With PBEsol, we obtain for Pb3S2Se in #139 (+1.6% equibiaxial strain in (001)) a directional harmonic mean hole mass ⟨1/m_h*⟩⁻¹ of 0.149 m_e.